* Ga8Te5Se3 (Pm, #6), Pm atomic arrangement with 47% mixed pairs: rev-vdW-DF2 energy relative to the Pm ordering with 36% unlike pairs -5.216 meV atom⁻¹